amorphous In-Ga-Zn-O (In:Ga:Zn = 5:1:6), In atom (bonded to 5 O; to 6 O without the defect; 2.25 Å from the defect) at an O vacancy (charge +2; the missing O was bonded to 4 In; nearest metals In at 1.8 Å, In at 2.2 Å, In at 2.2 Å, In at 2.8 Å and In at 3.6 Å); HSE06 on r²SCAN geometries (remark: such values missed their lab check, which had only other elements; a learned potential made the glass; includes a lasting rearrangement of the glass); quadrupole coupling C_Q of ¹¹⁵In: 180 MHz
melt-quenched amorphous InGaZnO$_{4}$ (quench rate 3 K/ps), In atom (bonded to 6 O at 2.06 to 2.33 Å), pristine, quenched model 4; DFT-r2SCAN (remark: such values missed their lab check, which had only other elements; a learned potential made the glass; the sign means little, as η is near 1); quadrupole coupling C_Q of ¹¹⁵In: -226 MHz; field-gradient asymmetry η: 0.95
amorphous oxide of In and Zn in the atomic ratio 1:2, In atom (bonded to 5 O; 3.33 Å from the defect) at interstitial H (charge -1; as H on metal; nearest metals Zn at 1.7 Å, Zn at 1.7 Å, Zn at 1.8 Å, Zn at 2.8 Å and In at 3.2 Å); DFT-r2SCAN (remark: such values missed their lab check, which had only other elements; a learned potential made the glass; it may ionize in a larger cell; usually not the lowest form at this charge); quadrupole coupling C_Q of ¹¹⁵In: 199 MHz; field-gradient asymmetry η: 0.16
amorphous In-Ga-Zn-O (In:Ga:Zn = 4:2:3), In atom (bonded to 5 O and 1 H; to 5 O without the defect; 2.39 Å from the defect) at interstitial H (charge -1; as H on metal; nearest metals Zn at 1.7 Å, Zn at 1.8 Å, In at 2.4 Å, In at 3.2 Å and Ga at 3.2 Å); HSE06 on r²SCAN geometries (remark: such values missed their lab check, which had only other elements; a learned potential made the glass; usually not the lowest form at this charge; includes a lasting rearrangement of the glass); quadrupole coupling C_Q of ¹¹⁵In: -122 MHz
amorphous In-Ga-Zn oxide (In:Ga:Zn = 2:1:1), In atom (bonded to 6 O; 3.68 Å from the defect) at an O vacancy holding one H (charge -1; as H on metal; the missing O was bonded to 1 In and 2 Ga; nearest metals Ga at 1.9 Å, In at 2.0 Å, Ga at 2.7 Å, Zn at 3.1 Å and Zn at 3.3 Å); LAK on r²SCAN geometries (remark: such values missed their lab check, which had only other elements; a learned potential made the glass; it may ionize in a larger cell; metals trap two of the electrons, and in HSE06 such forms are almost never as stable as charge +1; the sign means little, as η is near 1); quadrupole coupling C_Q of ¹¹⁵In: 220 MHz
amorphous oxide of In and Ga in the atomic ratio 3:1, In atom (neighbours O at 2.09, 2.13, 2.17, 2.17 and 2.22 Å; nearest metal In at 3.23 Å; 2.77 Å from the defect) at an O vacancy (charge +2; the missing O was bonded to 3 In; nearest metals In at 2.3 Å, In at 2.4 Å, In at 2.5 Å, In at 2.8 Å and Ga at 3.7 Å); LAK on r²SCAN geometries (remark: such values missed their lab check, which had only other elements; a learned potential made the glass); quadrupole coupling C_Q of ¹¹⁵In: 245 MHz; field-gradient asymmetry η: 0.84
amorphous In2O3, In atom (bonded to 6 O at 2.07 to 2.37 Å), defect-free, quenched sample 2; HSE06 on r²SCAN geometries (remark: such values missed their lab check, which had only other elements; a learned potential made the glass); quadrupole coupling C_Q of ¹¹⁵In: 126 MHz
amorphous In-Ga-Zn oxide (In:Ga:Zn = 3:1:1), In atom (bonded to 5 O at 2.05 to 2.31 Å) (the lower in coupling of 2 such), defect-free, quenched sample 2; r²SCAN with semicore states (remark: such values missed their lab check, which had only other elements; a learned potential made the glass); quadrupole coupling C_Q of ¹¹⁵In: -267 MHz